Simulation summary

formula & space group & functional & remark & result \\
\hline
BaGaSbO & Pmn2$_{1}$, orthorhombic & DFT (r2SCAN) & or more & hole mass in the heaviest direction 50 mₑ \\
Ca$_{3}$GeTe$_{4}$ & R3m, rhombohedral & DFT (r2SCAN) & - & hole mass in the heaviest direction 0.55 mₑ; density-of-states mass of the holes 0.42 mₑ; holes' distance to the next band at their edge 1.18 eV; holes' least distance to the next band, among the states near their edge 1.03 eV; greatest mass of either carrier in any direction 0.55 mₑ \\
LiGe$_{2}$N$_{3}$ & Cmc2$_{1}$, orthorhombic & DFT (r2SCAN) & - & hole mass in the heaviest direction 6.05 mₑ; holes' distance to the next band at their edge 0.06 eV; electrons' least distance to the next band, among the states near their edge 1.86 eV; holes' least distance to the next band, among the states near their edge 0.00 eV; distance from the electrons' edge to the other spin's 0.00 eV; distance from the holes' edge to the other spin's 0.00 eV \\
Li$_{3}$MnCuAs$_{2}$ & Pmm2, orthorhombic & DFT (r2SCAN) & - & hole mass in the heaviest direction 3.39 mₑ; holes' distance to the next band at their edge 0.16 eV; electrons' least distance to the next band, among the states near their edge 0.06 eV; holes' least distance to the next band, among the states near their edge 0.09 eV; distance from the electrons' edge to the other spin's 0.00 eV; distance from the holes' edge to the other spin's 0.00 eV \\